DFT results

With RPBE-D3//r2SCAN+rVV10, we obtain for N₂H₄ on β-Si₃N₄(0001) with surface coverages of 6.0 OH/nm² and 6.0 NH/nm² (coverage 0.67 per nm², intact) (remark: not checked against measurements; the surface is metastable, as it has a lower form) an adsorption energy (negative if bound) of -0.77 eV.

Calculations on the Be + Fe system (two neutral atoms in free space) (lowest electronic state found, spin-unrestricted) with scalar-relativistic MP2 (remark: unlike r2SCAN's) yield a net number of unpaired spins (0.8 Å apart) of 0.00, a net number of unpaired spins (1.2 Å apart) of 0.00, a net number of unpaired spins (1.3 Å apart) of 0.00 and a net number of unpaired spins (1.6 Å apart) of 0.00.

Calculations on zinc incorporated on the germanium sublattice in zinc blende GeSi (space group F4̄3m) (ordered model, charge -2, no free-carrier scattering, 1e20 defects/cm³) with PBEsol (partly with r2SCAN force constants) + T-matrix and Boltzmann transport (remark: the same calculation in r2SCAN missed its lab check on dopants that give free carriers; the real, disordered material conducts heat much less well) yield a mean phonon-defect scattering rate from the force-constant change alone (0.5 THz) of 0.0084 ns⁻¹, a mean phonon-defect scattering rate from the force-constant change alone (1 THz) of 0.14 ns⁻¹, a mean phonon-defect scattering rate from the force-constant change alone (1.5 THz) of 0.89 ns⁻¹, a mean phonon-defect scattering rate from the force-constant change alone (2 THz) of 11 ns⁻¹, a mean phonon-defect scattering rate from the force-constant change alone (3 THz) of 45 ns⁻¹ and a mean phonon-defect scattering rate from the force-constant change alone (4 THz) of 42 ns⁻¹.

Calculations on the gas-phase reaction GeH3(OiPr) → GeH2(OiPr) + H with a collision-limit estimate on ωB97M-V//PBE0-D3(BJ) (remark: not checked against measurements) yield a log10 of an upper bound on the high-pressure rate constant in s⁻¹ (200 °C) of -20.9, a log10 of an upper bound on the high-pressure rate constant in s⁻¹ (300 °C) of -14.3 and a log10 of an upper bound on the high-pressure rate constant in s⁻¹ (400 °C) of -9.7.